Computed values

With r2SCAN+rVV10, we obtain for hexafluorobutadiene adsorbed on bare Rh(111) (molecular adsorbate, areal density 1.01 nm⁻²) a net Bader charge on the adsorbate of -0.75 e and a work function change on adsorption of 0.80 eV.
Calculations on polar orthorhombic (Pca21) ZrO2 with Mn on 9.38% of the cation sites and compensating vacancies on 4.69% of the O sites (stress-free, one quasi-random Zr29Mn3O61 cell, single domain, axis 1 the long one and 3 along the polarization as counted from fluorite) with DFT (PBEsol) (remark: not checked against measurements; a more distorted form of the stress-free polar phase is lower) yield a piezoelectric constant e33 of -0.70 C/m², a piezoelectric constant e31 of -0.27 C/m², a piezoelectric constant e32 of -1.03 C/m², a piezoelectric constant e15 of 0.15 C/m² and a piezoelectric constant e24 of 0.82 C/m².
Calculations on a surface O atom (bonded to Si, and to Hf of the adsorbate; 0.3 Å below the adsorbate-free surface's top heavy atom) beside the adsorbed product of the step O-H* + Hf(OMe)4 → O-Hf(OMe)3* + MeOH on α-cristobalite SiO2(101) with 4.9 Q³ silanols/nm² (adsorbate coverage of 0.61 per nm²) with PBEsol ΔSCF on r2SCAN+rVV10 geometries (remark: its lab check passed, but had no case like this; the product may have lower forms) yield a core-level O 1s binding energy (from the vacuum level of the adsorbate-free surface, calibrated to one measured line) of 536.96 eV and a core-level O 1s binding-energy shift (relative to the substrate's own line) of -0.99 eV.
Calculations on the reaction O-H* + MoO2Cl2 → O-MoO2Cl* + HCl (first ligand exchange) on hydroxylated (001) surface of anatase TiO2, bearing 4.7 terminal OH groups per square nanometre (1.28 nm² surface cell) with rev-vdW-DF2//r2SCAN+rVV10 (remark: r2SCAN+rVV10 missed its lab check on barriers) yield a transition-state energy (relative to the separated reactants) of -0.21 eV and a reverse barrier (from the adsorbed products) of 0.33 eV.
With PW6B95-D3(BJ)//ωB97X-D3(BJ), we obtain for the gas-phase protolysis TiBr4 + HI → TiBr3I + HBr (remark: the same calculation in ωB97M-V missed its lab check on activation energies) an activation enthalpy at 298 K (from separated reactants, singlet path) of 54.6 kJ/mol.
Calculations on HfO2 (Pca2₁) ((101) film at -2% in-plane biaxial strain, single-domain switching, cross-plane oxygen motion through Pbcm) with HSE06 on r2SCAN+rVV10 geometries (remark: not checked against measurements) yield a switching barrier of 173.3 meV per formula unit.
With DFT (r2SCAN), we obtain for a Zn atom (with a share of the trapped electrons; neighbours O at 1.93, 1.95 and 2.02 Å; nearest metal In at 2.64 Å; 2.88 Å from the defect) at interstitial H (charge -1; as a hydroxyl; nearest metals Zn at 2.4 Å, Zn at 2.6 Å, Zn at 2.7 Å, Zn at 2.7 Å and Zn at 2.9 Å) in amorphous oxide of In and Zn in the atomic ratio 1:1 (remark: not checked against measurements; a learned potential made the glass; it may ionize in a larger cell; metals trap two of the electrons, and in HSE06 such forms are almost never as stable as charge +1; includes a lasting rearrangement of the glass; without the cell's charged background, about 0.2 eV higher per unit of positive charge; with the core hole its sign may differ) an initial-state Zn 1s binding-energy shift (relative to its element's mean in the defect-free film) of 0.24 eV and an initial-state Zn 1s binding-energy shift (relative to the same atom without the defect) of 0.63 eV.
Calculations on HNMe2 adsorbed on Si(100)-(2×1), with one NH2 and one H on each dimer, and every NH2 on the same side of the row (molecular adsorbate, areal density 0.85 nm⁻²) with r2SCAN+rVV10 yield a net Bader charge on the adsorbate of 0.01 e and a vacuum level shift on adsorption of -0.12 eV.
With HSE06 on r2SCAN geometries, we obtain for an In atom (bonded to 5 O; 3.97 Å from the defect) at an O vacancy (charge +2; the missing O was bonded to 3 Ga; nearest metals Ga at 1.9 Å, Ga at 1.9 Å, Ga at 2.4 Å, Zn at 2.7 Å and Zn at 3.1 Å) in amorphous In-Ga-Zn oxide (In:Ga:Zn = 1:3:2) (remark: such values missed their lab check, which had only other elements; a learned potential made the glass) a quadrupole coupling C_Q of ¹¹⁵In of -144 MHz.
Calculations on Nd-substituted rutile TiO2 (8-f.u. supercell, 2 Nd_Ti, 1 oxygen vacancy) (minimum-energy configuration among those tried, relaxed to σ = 0, SG P1, ideal rutile axes a ≤ b, one domain, 0 K, constant strain) with r2SCAN+rVV10 with PBEsol's Born charges and ε∞ (remark: this method missed its lab check; the rutile cell is partly reconstructed; undoped rutile TiO2 comes out much too soft) yield a mean static permittivity of 22.7, a static permittivity along a of 21.6, a static permittivity along b of 22.7 and a static permittivity along c of 23.8.
With scalar-relativistic MP2, we obtain for an isolated pair of neutral Na and Cl atoms (lowest electronic state found, relative to the separate atoms) (remark: not checked against measurements) an interaction energy (0.9 Å apart) of 68.06 eV, an interaction energy (1 Å apart) of 46.13 eV, an interaction energy (1.1 Å apart) of 32.26 eV, an interaction energy (1.2 Å apart) of 22.65 eV, an interaction energy (1.3 Å apart) of 15.36 eV and an interaction energy (1.4 Å apart) of 9.634 eV.
Calculations on a C atom (in C10H9Ru; bonded to H and 2 C, and to 2 Ru of the surface; one of 2 alike) of reacted RuCp2 (split into C10H9Ru (on Ru) and H (on Ru)) on pristine Ru(0001) (adsorbate coverage of 0.99 per nm²) with r2SCAN+rVV10 (remark: other products may be lower) yield a bond length C-H of 1.16 Å, a shortest bond length C-C of 1.47 Å, a longest bond length C-C of 1.48 Å, a shortest bond length C-Ru (to the surface) of 2.16 Å, a longest bond length C-Ru (to the surface) of 2.29 Å and a height above the adsorbate-free surface's top heavy atom of 1.9 Å.
With harmonic transition-state theory on r2SCAN+rVV10//rev-vdW-DF2, we obtain for the reaction cyclo[CH(SiI3)CHCHCHCH]* → (Cp)* + SiI3* on Ni/Si-terminated NiSi(111) (remark: the same calculation in rev-vdW-DF2 missed its lab check on barriers) a log10 of the forward rate constant in s⁻¹ (200 °C) of 5.6, a log10 of the forward rate constant in s⁻¹ (300 °C) of 7.0, a log10 of the forward rate constant in s⁻¹ (400 °C) of 7.9, a log10 of the backward rate constant in s⁻¹ (300 °C, per site at unit coverages) of -4.1 and a log10 of the reaction probability per collision from the gas (300 °C) of 0.0.
Calculations on a surface O atom (bonded to 5 Mg; 2.1 Å below the adsorbate-free surface's top heavy atom) beside reacted F2 (split into 2 × F (on Mg)) on bare MgO(100) (coverage 0.71 per nm²) with r2SCAN on r2SCAN+rVV10 geometries (remark: other products may be lower) yield a Bader charge of O (ground state) of -1.66 e and a Bader charge of O (with the core hole, counting its charge) of -0.93 e.
With transition-state theory on ωB97M-V//PBE0-D3(BJ) with Lindemann falloff, we obtain for the gas-phase reaction Mo(N(CH3)2)4 → MoH(N(CH3)2)3 + CH3NCH2 (remark: this method missed its lab check on main-group rates; the saddle lies below the separated products; unsure, as CCSD(T) disagrees; a ground state's spin is unsure; the products need a change of spin) a log10 of the rate constant in s⁻¹ (300 °C, in 100 Pa of N2) of 1.2.
Calculations on the removal of one surface atom as H2O(g) on (111)-oriented bixbyite In2O3 fluorinated to 3.4 bridging F per nm² and then covered with 4.5 adsorbed HF per nm² (1.78 nm² surface cell) with HSE06//r2SCAN+rVV10 (remark: not checked against measurements; a rebuilt layer, which a real surface needn't reach; an upper bound) yield a removal energy (at the easiest site found, with any ligands taken from the surface) of 0.95 eV.
With r2SCAN-D4/SMD//B3LYP-D4 with no outer waters, we obtain for the aqueous conversion of [Fe(H3SiO4)(H2O)5]⁺ (octahedral, quintet, ligand bound by 1 O, protonated at O ×3) to [Fe(H3SiO4)(H2O)4]⁺ (trigonal bipyramidal, quintet, ligand bound by 1 O, protonated at O ×3) (balanced by liquid water; ligand, in any protonation state: silicate) (remark: not checked against measurements) a standard Gibbs energy change at 25 °C of 5.0 kJ/mol.
With DFT (r2SCAN), we obtain for a Zn atom (bonded to 4 O at 1.92 to 2.01 Å) in amorphous 3:1:1 indium-gallium-zinc oxide (melt-quench model no. 4, without defects) (remark: such values missed their lab check; a learned potential made the glass) a quadrupole coupling C_Q of ⁶⁷Zn of -18.1 MHz and a field-gradient asymmetry η of 0.81.
Calculations on CH3C(CH2)O(ads) → CH3C(CH)O(ads) + H(ads) on the Mo(110) surface with r2SCAN+rVV10//rev-vdW-DF2 (remark: not checked against measurements) yield a reaction energy (each species adsorbed separately) of -0.52 eV.
With HISS, we obtain for interstitial hydrogen complexed with interstitial hydrogen (H_i–H_i) in 4H-SiC (total magnetization (μB): 1 for q = -1, 0 for q = -2) (remark: one charge is never the lowest (negative U); the pair isn't bound at some charges) a mass-weighted displacement ΔQ between the charge states (-1/-2) of 1.14 amu^½ Å and a largest displacement of an atom between the charge states (-1/-2) of 0.25 Å.
With DFT (PBEsol), we obtain for ordered C-for-Ga substitution (1 per 8 Ga sites) in GaAs (F-43m, No. 216) (neutral Ga7CAs8 supercell, space group F-43m, uniaxial tension along [111], all other stress components relaxed) (remark: not checked against measurements; the functionals may not fail in the same way; earlier instabilities weren't tested) an ideal tensile strength (first peak of the true stress) of 9.95 GPa, an engineering tensile strain at the peak stress of 20 % and a change in the ideal tensile strength from the pure host's of -22.6 %.
Calculations on the gas-phase ion-pair formation e⁻ + PhCOOH → Ph⁺ + HOCO⁻ + e⁻ (parent molecule: benzoic acid) with r2SCAN-D4//ωB97X-D3(BJ) (remark: not checked against measurements) yield a thermochemical threshold energy at 0 K of 11.32 eV.
With HSE06-D3(BJ)//r2SCAN+rVV10, we obtain for the reaction Sn* + 4 F* + 2 SiCl4(g) → Sn vacancy + SnF2Cl2(g) + 2 SiFCl3(g) at a top Sn atom (originally bonded to 5 O and 1 F) on fluorinated rutile SnO2(110) surface with F coverage of 9.3 nm⁻² (1.29 nm² surface cell) (remark: r2SCAN+rVV10 missed its lab check on which materials etch; sensitive to the slab's thickness) an overall reaction energy per atom removed of 3.91 eV.
With r2SCAN+rVV10, we obtain for the removal of one surface atom as AlH(g) on initially bare Al(110), after adsorbing 6.7 H per nm² (0.90 nm² cell) (remark: not checked against measurements; a rebuilt layer, which a real surface needn't reach; an upper bound) a removal energy (at the easiest site found, with any ligands taken from the surface) of 3.66 eV.